- SSe5Sn3, sheet: WC (remark: doubtful) ionization potential 5.83 eV
- CoFeNi2 (Pmm2), (110)-oriented surface, 8.1 Å thick film: r2SCAN work function 4.96 eV
- rhombohedral Sb2Se3 (R-3m), sheet, 1 layer: PBE+D4 cleavage energy 0.40 J/m²
- tetragonal Si2W (I4/mmm), (110)-oriented surface, 13.6 Å thick film: PBE (remark: doubtful: it includes the strain energy of another functional's geometry) surface energy 2.27 J/m²
- graphite (C) (P63/mmc), point defect F(i) (q = 0), simulation box of 36 atoms: r2SCAN (remark: doubtful: the moment doesn't fit the electron count, so bands are partly filled on this k-mesh) net spin moment of the cell 0.556 μB, largest spin moment on one atom 0.068 μB
- Hf5N6Zr (C2/m): PET-MAD-S 1.6 (machine-learned potential) energy of formation -1.92 eV per atom
- In2O5P (P-1), point defect As(O) (site 1 of 5), 1 out of 20: PBE (remark: doubtful: it includes the strain energy of another functional's geometry) substitution energy 5.83 eV
- CaMg2Bi2 (P-3m1), (11-20) surface, 9.5 Å film: PBEsol ionization potential 4.12 eV
- Ti3CoPd2Ge3 (Amm2), (110) surface, 5.3 Å film: r2SCAN density of states within about 0.2 eV of the Fermi level 0.673 states/eV per atom
- GeSSe (Cc): PBEsol shear modulus (Hill average) 12.67 GPa, Young's modulus (Hill average) 31.25 GPa
- Nb3V (Pmma), (100)-oriented surface, 8.0 Å thick film: PBE density of states within about 0.2 eV of the Fermi level 1.093 states/eV per atom
- BiKRb2 (F-43m): PBE+D3 volume 43.8 Å³ per atom
- PS3Sn (R-3): rev-vdW-DF2 (remark: doubtful: differences from other cells or methods may come from unequal k-meshes, smearings or other settings) hole mass (harmonic mean over directions) 0.706 m_e
- Al6As3PSb2 (Pmm2): LDA lattice constant a 4.089 Å, lattice constant b 4.089 Å, lattice constant c 17.24 Å
- fluorite-type CoSi2 (Fm-3m), Ga substituting for Si, 1 in 16: r2SCAN+SOC density of states within about 0.4 eV of the Fermi level 0.368 states/eV per atom
- CaY2Te4 (P2/m): r2SCAN volume 35.0 Å³ per atom
- InN (F-43m), (110)-oriented surface, 7.1 Å thick film: PBE electron affinity 4.61 eV [experiment: InN (P63mc): electron affinity 5.8 eV (approximate value)]
- Sn3ZnO4 (Amm2), sheet, 1 layer: MACE-MPA-0+D3(BJ) (machine-learned potential) cleavage energy 0.46 J/m²
- BaSr3Zr2Sn2O12 (I4mm): rigid-ion Morse (force field) (remark: doubtful: the cell and its end members may not have kept one structure) energy of mixing from Ba2ZrSnO6 and Sr2ZrSnO6 in the P4/mmm structure 0.476 meV/atom
- ordered Sb2Se1.5Te1.5 (Pmn21), sheet, 1 monolayer: PBE+D3(BJ) ionization potential 4.45 eV
- AsPTa (C2/m): PET-OMat-S (machine-learned potential) shear modulus (Hill average) 76.90 GPa, Young's modulus (Hill average) 192.6 GPa
- Cd2SeTe2Zn (P3m1), (11-20)-oriented surface, 6.6 Å thick film: PBEsol surface energy 0.31 J/m²
- Ca12Si3GeO4 (Pmm2): PBEsol mean distance from Ge to its 12 nearest neighbours 3.309 Å
- N5Sc4Y (I4/mmm), (110)-oriented surface, 9.1 Å thick film: PBEsol density of states within about 0.2 eV of the Fermi level 0.017 states/eV per atom